Calculated properties

α-Al2O3 (0001) (hydroxylated, bridging OH: 15.3 nm⁻²), surface O atom (bonded to 2 Al, and to Ta of the adsorbate; 0.1 Å above the adsorbate-free surface's top heavy atom; one of 2 alike) beside the adsorbed product of the step O-H* + O-TaCl4* → (O)2TaCl3* + HCl (earlier: TaCl5 binds at O-H and loses Cl as HCl), θ = 0.73 nm⁻² | r2SCAN+rVV10 (remark: the product may have lower forms) | distance from O to its nearest bonded Al neighbour: 1.83 Å | max. O-Al bond distance: 2.09 Å | surface–adsorbate O–Ta bond length: 1.88 Å